Formula	Space group	System	Theory	Remark	Result	observed
wurtzite indium mononitride	P6₃mc, #186	-	DFT-PBE	-	E_form 0.10 eV/atom	formation enthalpy = -17 kJ/mol, or -0.0881 eV/atom
As₇Ga₃Sb₄	R3m, #160	-	DFT-PBE	-	E_form -0.04 eV/atom	-
In2Hf2O7	C2/m	-	HSE06@PBE	-	calculated bandgap energy 4.25 eV	-
Fe₄STe₃	I4mm, #107	at 12 GPa	r²SCAN+rVV10	-	net magnetic moment μ 1.06 Bohr magnetons per atom	-
La₂SSe₂	P6̄m2, #187	-2.4% biaxial strain in the (10-10) plane	DFT-PBE	-	frequency of the lowest Γ-point optical mode (negative values denote imaginary frequencies) -41.44 cm^-1	-
Li₂O₆SbTa	R3, #146	-	CHGNet 0.3.0+D3(BJ) (machine-learned potential)	-	GH 15.86 GPa; aggregate Young's modulus Y (VRH) 44.07 GPa; elastic stiffness c11 163.8 GPa; elastic stiffness c12 81.11 GPa; elastic stiffness c13 20.62 GPa; elastic stiffness c33 85.04 GPa	-
CsCl-type InPd	-	at 6 GPa	DFT-PBE	-	volume 17.3 Å³ per atom	-
AlAs₆In₇P₂	Pm, #6	at 4 GPa	DFT-PBE	doubtful: the gap is so narrow that the bands may be inverted	orientationally averaged effective hole mass (harmonic average) 0.053 m₀	-
GeIn₈O₁₆Si	P1̄, #2	at 4 GPa	DFT-PBEsol	-	calculated bandgap energy 1.14 eV	-
chalcopyrite copper indium disulfide	I4̄2d, #122	-	DFT-r2SCAN	-	lattice parameter a 5.521 Å; unit-cell parameter c 11.13 Å; density 4.748 g/cm^3; average nearest-neighbor distance 2.356 Å	a = 5.517, c = 11.05 Å (tetragonal), density = 4.8 g/cm³ (roquesite, calculated from X-ray cell)
zinc silicon nitride	R3m, #160	at 9 GPa	PBE+D3(BJ)	doubtful	average ε∞ 5.714	-
zirconium chloride	P2/c, #13	-	r²SCAN+D3(BJ)	-	calculated smallest valence-to-conduction band gap at the same k-point 3.998 eV	-
wurtzite GaP	P63mc	+1.5% biaxial strain in the (0001) plane	PET-OMat-S (machine-learned potential)	-	elastic strain energy 5.455 meV/atom; mean in-plane normal stress in the tension-positive convention 2.708 GPa	-
BiPtTe	P2₁3, #198	+0.5% biaxial strain in the (001) plane	DFT-PBE	-	volume 26.0 Å³ per atom	-
Fe₂Nb₃V₃	R3m, #160	-	PET-OMat-S (machine-learned potential)	-	GH 60.83 GPa; aggregate Young's modulus Y (VRH) 164.5 GPa; elastic stiffness c11 261.3 GPa; elastic stiffness c12 140.2 GPa; elastic stiffness c13 155.3 GPa; elastic stiffness c33 247.2 GPa	-
NRu₂	R3̄m, #166	-	DFT (LDA)	-	volume 10.6 Å³ per atom	-
Cd2SSe	P3m1	P3m1 order with 38% unlike pairs	PET-MAD-S 1.6 (machine-learned potential)	-	volume 27.0 Å³ per atom	-
Cr₂HfN₄Ti	P2/m, #10	-	WC	doubtful: it includes the strain energy of another functional's geometry	E_form -1.24 eV/atom	-
GeNiPdSi	Pm, #6	at 3 GPa	DFT-r2SCAN	-	lattice parameter a 5.445 Å; length of lattice vector b 3.411 Å; unit-cell parameter c 11.88 Å; density 8.001 g/cm^3; average nearest-neighbor distance 2.353 Å; shortest Ge–neighbor distance in the first coordination shell 2.353 Å	-
In4AlP2Sb3	Imm2	+1% biaxial strain in the (001) plane, other dimensions held	DFT-r2SCAN	-	calculated smallest valence-to-conduction band gap at the same k-point 0.271 eV	-
O₆Pb₂TaY	Amm2, #38	+1.5% uniaxial strain along [010]	DFT-PBE	-	lattice parameter a 8.098 Å; length of lattice vector b 6.293 Å; unit-cell parameter c 6.410 Å; density 7.931 g/cm^3; average nearest-neighbor distance 2.067 Å; shortest Y–neighbor distance in the first coordination shell 2.188 Å	-
GdRhIn4	Pmma	-	PBE+U	-	lattice parameter a 8.559 Å; length of lattice vector b 4.381 Å; unit-cell parameter c 7.428 Å	-
AsSb₃Zn₆	R3̄m, #166	-	PET-MAD-S 1.6 (machine-learned potential)	without LO-TO splitting	top zone-centre optical mode 190 cm^-1	-
F₁₂Li₄PdPt	R3̄m, #166	-	DFT-PBE	-	calculated smallest valence-to-conduction band gap at the same k-point 1.645 eV	-
WMoN2	P3m1	-	DFT-PBE	-	lattice parameter a 5.732 Å; unit-cell parameter c 5.723 Å; density 12.55 g/cm^3; average nearest-neighbor distance 2.161 Å	-
CeH₆La	R3̄m, #166	-3.6% biaxial strain in the (11-20) plane, other dimensions held	DFT-PBEsol	-	net magnetic moment μ 0.12 Bohr magnetons per atom	-
C₄Si	R3̄m, #166	-	PET-OMat-S (machine-learned potential)	-	GH 257.7 GPa; aggregate Young's modulus Y (VRH) 591.4 GPa; elastic stiffness c11 602.9 GPa; elastic stiffness c12 93.26 GPa; elastic stiffness c13 91.51 GPa; elastic stiffness c33 771.3 GPa	-
Laves phase Bi₂K	-	-	DFT (LDA)	-	volume 34.6 Å³ per atom	-
InSbAlAs3	Imm2	-	PET-OMAD-S (machine-learned potential)	-	frequency of the lowest Γ-point optical mode (negative values denote imaginary frequencies) -29.77 cm^-1	-
Al₄Ga₂N₃Sb₃	P3m1, #156	at 0.5 GPa	r²SCAN+rVV10	-	ΔV/V0 -0.746 %	-
Heusler Cu₂InLu	-	-	revPBE	-	DOS within ~0.2 eV of EF 0.329 states/eV per atom; mean Fermi speed 7.187 10⁵ m/s	-
InGaSSe	Pm	-	r²SCAN+D4	doubtful: it includes the strain energy of another functional's geometry	E_form -0.70 eV/atom	-